First-principles data

We ran PBE+D3(BJ) on Sb2Se3 (space group Pnma) and found that its directional harmonic mean hole mass ⟨1/m_h*⟩⁻¹ is 0.421 m₀.